compound; space group; functional; result
La2Pd4Zn5; Fmmm; r2SCAN, harmonic; "lowest optical phonon at Γ (negative if imaginary) by r2SCAN 68 cm⁻¹; highest phonon at Γ without the LO shift by r2SCAN 233 cm⁻¹; lowest phonon among the waves that double the cell (negative if imaginary) by r2SCAN 38 cm⁻¹; most imaginary phonon (negative, or 0 if there is none) by r2SCAN 0 cm⁻¹; top of the phonon spectrum by r2SCAN 233 cm⁻¹; mean phonon frequency by r2SCAN 123 cm⁻¹"
MoScSi; Pnma, orthorhombic; r2SCAN, harmonic; "lowest optical phonon at Γ (negative if imaginary) by r2SCAN 139 cm⁻¹; highest phonon at Γ without the LO shift by r2SCAN 393 cm⁻¹; lowest phonon among the waves that double the cell (negative if imaginary) by r2SCAN 78 cm⁻¹; most imaginary phonon (negative, or 0 if there is none) by r2SCAN 0 cm⁻¹; top of the phonon spectrum by r2SCAN 395 cm⁻¹; mean phonon frequency by r2SCAN 247 cm⁻¹"
IrZr2; I4/mcm, tetragonal; r2SCAN, harmonic; "lowest optical phonon at Γ (negative if imaginary) by r2SCAN 83 cm⁻¹; highest phonon at Γ without the LO shift by r2SCAN 202 cm⁻¹; lowest phonon among the waves that double the cell (negative if imaginary) by r2SCAN -52 cm⁻¹; most imaginary phonon (negative, or 0 if there is none) by r2SCAN -52 cm⁻¹; top of the phonon spectrum by r2SCAN 239 cm⁻¹"
BeZnO2; Pna21, orthorhombic; r2SCAN+rVV10, harmonic; "lowest optical phonon at Γ (negative if imaginary) by r2SCAN 128 cm⁻¹; highest phonon at Γ without the LO shift by r2SCAN 822 cm⁻¹; lowest phonon among the waves that double the cell (negative if imaginary) by r2SCAN 98 cm⁻¹; most imaginary phonon (negative, or 0 if there is none) by r2SCAN 0 cm⁻¹; top of the phonon spectrum by r2SCAN 924 cm⁻¹; mean phonon frequency by r2SCAN 468 cm⁻¹"
TaTiN; P3m1, trigonal; r2SCAN, harmonic; "lowest optical phonon at Γ (negative if imaginary) by r2SCAN 160 cm⁻¹; highest phonon at Γ without the LO shift by r2SCAN 565 cm⁻¹; lowest phonon among the waves that double the cell (negative if imaginary) by r2SCAN 80 cm⁻¹; most imaginary phonon (negative, or 0 if there is none) by r2SCAN 0 cm⁻¹; top of the phonon spectrum by r2SCAN 590 cm⁻¹; mean phonon frequency by r2SCAN 325 cm⁻¹"
GaLaTe2; Cmcm, orthorhombic; r2SCAN, harmonic; "lowest optical phonon at Γ (negative if imaginary) by r2SCAN 31 cm⁻¹; highest phonon at Γ without the LO shift by r2SCAN 294 cm⁻¹; lowest phonon among the waves that double the cell (negative if imaginary) by r2SCAN 19 cm⁻¹; most imaginary phonon (negative, or 0 if there is none) by r2SCAN 0 cm⁻¹; top of the phonon spectrum by r2SCAN 296 cm⁻¹; mean phonon frequency by r2SCAN 108 cm⁻¹"